Calculated properties

With PET-OMat-S (machine-learned potential), we obtain for W$_4$Mo$_3$N$_7$ (space group P3m1) a Debye temperature (elastic) of 488.3 K.
Calculations on RbLiTa$_2$O$_6$ (space group R32) (20 GPa) with PBE0@PBE yield a calculated E$_g$^dir of 5.119 eV.
With PBEsol, we obtain for HfTiO4 (space group C2/m) (-1.5% uniaxial strain along [010]) an average volume per atom of 12.5 A^3/atom.
With HSE06@PBE, we obtain for SnSiO$_4$ (space group Cmmm) (+4.5% [100]/[010] shear strain) a calculated E$_g$^dir of 4.063 eV.